compound & space group & system & theory & remark & result \\
\hline
reaction CH$_3$OH* + I* → CH$_3$O* + HI* on Mo(110) precovered with 5.3 I per nm² & - & surface cell area 1.12 nm² & harmonic transition-state theory on optB88-vdW//rev-vdW-DF2 & the same calculation in rev-vdW-DF2 missed its lab check on clean surfaces' barriers; the layer rearranges into a higher form than its reference, and a lower one may exist & log10 of the forward rate constant in s⁻¹ (200 °C, per site at unit coverages) 0.0; log10 of the forward rate constant in s⁻¹ (300 °C, per site at unit coverages) 2.2; log10 of the forward rate constant in s⁻¹ (400 °C, per site at unit coverages) 3.7; log10 of the backward rate constant in s⁻¹ (300 °C, per site at unit coverages) 6.8 \\
theta-Al2O3 & C2/m & F on O's site, on the O site with 3 Al neighbours at a mean 1.79 Å, net spin 0 μB at charge +1 and 1 μB at charge 0, in a metastable form at charge +1 & HSE06 hybrid DFT & one charge is never the lowest (negative U) & mass-weighted displacement ΔQ between the charge states (+1/0) 3.02 amu^½ Å; largest displacement of an atom between the charge states (+1/0) 0.46 Å \\
HF etching of the In-O bond of the In(OH)$_2$(H$_2$O)-OZn(OH)(H$_2$O)$_2$ cluster (model of an In, Ga, Zn or Sn oxide, e.g. IGZO or ITO) in water & - & microsolvated by 3 extra waters, 1 mol/L etchant, metal binds the entering ligand first & ωB97M-V/SMD//B3LYP-D4 & this method missed its lab check; the metal has fewer neighbors than in many solids, so may react far more easily than its film; the metal may hold too few waters; ωB97M-V's barriers on metals are below measured ones; forms with a further bridge, which can be much lower, were left out & Gibbs energy barrier at 25 °C (largest rise from the reactants or any minimum reached first) 34.7 kJ/mol; log10 of the Eyring rate per bond in s⁻¹ (25 °C, 1 mol/L of etchant) 6.7 \\
surface decomposition of C$_2$H$_4$* to CH$_2$CH* + H* on the Al termination of Ni$_2$Al$_3$(10-11) & - & - & RPBE//rev-vdW-DF2 & not checked against measurements & reaction energy (each species adsorbed separately) 0.60 eV \\
bare GaN(10-10) & - & ordered monolayer of the thiol C11H25NS (R-SH → RS* + H*, R = 11-aminoundecyl, H* on a surface anion), 4.06 molecules per nm², 2 per cell & rev-vdW-DF2 & - & number of gauche bonds in the tails 0 per cell; mean number of bonds to the surface 1.5 per molecule; mean bond length from the molecule's S to the surface's Ga 2.43 Å \\
H-passivated Si(100)-2×1 (one H on every dimer atom) after H-to-I exchange at an areal density of 0.8 nm⁻² & - & recoil ejection of SiI from the surface, SiI with 3 Si-Si bonds to the surface given a translational kick straight out along the normal, its Si starting 2.29 Å under the highest atom, in a 1.18 nm² cell at 0 K & r²SCAN molecular dynamics & this method missed its lab check on differences between elements' cohesive energies; a weaker kick already tears the group apart; the threshold for a recoil of one of its atoms alone could be quite different & threshold recoil energy 32.1 eV; ratio of the threshold recoil energy to the frozen-atom removal energy 5.00 \\
NH$_3$* + F* → NH$_2$* + HF* over Si/Ti-terminated C54-TiSi$_2$(131), axes labelled so that a < b < c & - & - & r²SCAN+rVV10//rev-vdW-DF2 & not checked against measurements & reaction energy (each species adsorbed separately) 1.57 eV \\
polar orthorhombic HfO$_2$ (space group 29) with cation-site Sc at 6.25% and compensating O vacancies on 1.56% of the O sublattice & - & biaxially strained (+3%) (111) film, single Hf$_{30}$Sc$_2$O$_{63}$ SQS, coherent polarization reversal through the tetragonal structure & HSE06 on r²SCAN+rVV10 geometries & not checked against measurements; the tetragonal structure is distorted & switching barrier 34.8 meV per formula unit \\
lead(II) sulfide (PbS) & Fm-3m & cleavage fracture on (111) planes, cleavage between adjacent Pb and S planes spaced 1.73 Å apart & r2SCAN meta-GGA & on a k-mesh that may miss the band edges & calculated band gap (at a rigid opening of 0.15 Å) 0.87 eV; calculated band gap (at a rigid opening of 0.3 Å) 0.90 eV; calculated band gap (at a rigid opening of 0.45 Å) 0.84 eV; calculated band gap (at a rigid opening of 0.6 Å) 0.72 eV; calculated band gap (at a rigid opening of 0.8 Å) 0.54 eV; calculated band gap (at a rigid opening of 0.95 Å) 0.40 eV \\
cleavage of Si$_3$H$_8$* into SiH$_3$SiH$_2$SiH$_2$* and H* on CsCl-structured RuSi(110) with Ru/Si termination and 12.3 preadsorbed F per nm² & - & surface cell area 0.97 nm² & RPBE//rev-vdW-DF2 & the layer has a lower arrangement that the search missed; the surface itself rearranges; counts from the reactant's rearranged layer; may include a further rebuilding of the surface; the clean surface was searched harder than the layer; the top lies below the separated reactants or products & energy of the transition state less that on the clean surface, both relative to the gas 2.15 eV \\
HfZrO4 & Pc & La on Hf's site next to N on O's site, polar orthorhombic phase, Hf and Zr in alternate (001) planes, charge +2, on the O site with 2 Hf at 2.12 to 2.24 Å and 2 Zr at 2.15 to 2.26 Å & r2SCAN meta-GGA & - & Bader charge of O (one atom 3.8 Å from the defect's centre) -1.30 e; Bader charge of O (one atom 4.3 Å from the defect's centre) -1.30 e; Bader charge of O (one atom 4.7 Å from the defect's centre) -1.34 e; Bader charge of Zr (one atom 4.8 Å from the defect's centre) 2.68 e; Bader charge of O (one atom 5.0 Å from the defect's centre) -1.35 e; Bader charge of O (one atom 5.1 Å from the defect's centre) -1.31 e \\
monoclinic hafnia & - & Sn–O complex ($\mathrm{Sn_{Hf}}$–$\mathrm{O_{i}}$), charge -1, spin 1/2, about C1 symmetry, nucleus: O with 1 O at 2.04 Å and 3 Hf at 2.08 to 2.20 Å, 2.04 Å from the atom with the most spin & DD-PBE0 on HSE06 geometries & this charge is never the stable one & isotropic ¹⁷O hyperfine coupling a -50.4 MHz; axial ¹⁷O hyperfine coupling b (A∥ = a + 2b) -63.7 MHz; quadrupole coupling eQVzz/h of ¹⁷O -4.02 MHz; net spin on the atom (in its Voronoi cell) 0.376 electrons \\
Ni3Al & Pm-3m & interstitial Br, under 1 bar each of HBr and H2, if no compound forms & r2SCAN meta-GGA & not checked against measurements; run without spin, though r2SCAN would give the crystal moments; the small cell strains the interstitial, raising its energy & log10 of the solubility in Br atoms per host atom (100 °C) -91.5; log10 of the solubility in Br atoms per host atom (400 °C) -53.2; log10 of the solubility in Br atoms per host atom (800 °C) -35.3 \\
dissociation of adsorbed SiH$_2$I$_2$ into SiH$_2$I* and I* on Si-terminated TaSi$_2$(10-12) bearing 3.9 N(CH$_3$)$_2$ per nm² & - & surface cell area 1.53 nm² & optB88-vdW//rev-vdW-DF2 & not checked against measurements; an adsorbed state may be short-lived; it may split as it lands; the surface itself rearranges; the layer rearranges into a higher form than its reference, and a lower one may exist & reaction energy (each species adsorbed separately) -0.55 eV \\
initially bare Ge(100), with buckled dimers (p(2×2)), then modified (added O: 0.8 per nm²) & - & recoil ejection of Ge from the surface, kick along the outward normal to the Ge atom, which has 2 Ge-Ge and 1 Ge-O bonds to the surface and lies 0.07 Å below the highest atom, 1.28 nm² cell at 0 K & r²SCAN molecular dynamics & this method missed its lab check on differences between elements' cohesive energies; a weaker kick sends it skimming sideways, and might free it in the end; from the kinematics of one elastic head-on hit from behind, so not a sputtering threshold & minimum He ion energy to give the threshold recoil 30.3 eV; minimum Ne ion energy to give the threshold recoil 8.81 eV; minimum Ar ion energy to give the threshold recoil 6.55 eV; minimum Kr ion energy to give the threshold recoil 6.03 eV; minimum Xe ion energy to give the threshold recoil 6.54 eV; minimum electron energy to give the threshold recoil 170 keV \\
amorphous In-Ga oxide (In:Ga = 1:5) & - & O atom (bonded to 1 In and 2 Ga; 3.79 Å from the defect) at an O vacancy holding two H (charge +2; as one H on metal and a hydroxyl; the missing O was bonded to 1 In and 2 Ga; nearest metals Ga at 1.8 Å, Ga at 1.9 Å, In at 2.5 Å, Ga at 3.2 Å and Ga at 3.6 Å) & r2SCAN meta-GGA & such values missed their lab check; a learned potential made the glass & quadrupole coupling C_Q of ¹⁷O 4.97 MHz; field-gradient asymmetry η 0.71 \\